Crystal & Space group & Functional & Result \\
\hline
Y3MgN & Pm-3m & r²SCAN & λ⟨ω²⟩ (r2SCAN, with any SOC correction) 89 meV²; ω_log 10.1 meV \\
FeB-type hafnium monoboride & - & Eliashberg theory (on r2SCAN's linear response, with PBEsol's spin-orbit correction) & λ⟨ω²⟩ (r2SCAN, with any SOC correction) 476 meV²; r2SCAN logarithmically averaged phonon energy ħω_log, with the spin-orbit coupling correction if any 24.9 meV \\